DFT results

According to DFT (r2SCAN), Ir at the Zn position in ordered ZnSe0.25S0.75 (space group P-43m) (alloy with an ordered atomic arrangement) has an Ir–S nearest-neighbour bond length for charge +2 of 2.28 Å, an off-center distance of the Ir dopant, charge state +2 of 0.12 Å, an Ir–S nearest-neighbour bond length for charge 0 of 2.38 Å, an off-center distance of the Ir dopant, charge state 0 of 0.06 Å, an Ir–S nearest-neighbour bond length for charge -1 of 2.33 Å and an off-center distance of the Ir dopant, charge state -1 of 0.39 Å.